First-principles data

Hole transport in hydrohalite (NaCl·2H2O) was studied in HSE06 + SOC (remark: The holes are so heavy that they may hop rather than move in bands, which the calculation assumes), where its Seebeck coefficient at 600 K (doping 1e+18 per cm³) equals 848 μV/K, its Seebeck coefficient at 600 K (doping 1e+19 per cm³) equals 650 μV/K, its Seebeck coefficient at 600 K (doping 1e+20 per cm³) equals 452 μV/K and its Seebeck coefficient at 600 K (doping 1e+21 per cm³) equals 254 μV/K. Hole transport in SrP3 in No. 12 was studied in r2SCAN + SOC (remark: The undoped crystal's own electrons and holes change the coefficient by 10 μV/K or more up to 10¹⁸ per cm³ at 600 K and up to 10¹⁹ at 900 K, and the second set's often at heavier doping and lower temperature too. Those values, of which some even have their sign reversed, hang on the gap, and on giving electrons and holes the same relaxation time. r2SCAN usually makes a gap too narrow. HSE06 gives these bands a gap of 0.96 eV), where its Seebeck coefficient at 600 K (doping 1e+18 per cm³) equals 475 μV/K, its Seebeck coefficient at 600 K (doping 1e+19 per cm³) equals 438 μV/K, its Seebeck coefficient at 600 K (doping 1e+20 per cm³) equals 243 μV/K and its Seebeck coefficient at 600 K (doping 1e+21 per cm³) equals 57 μV/K.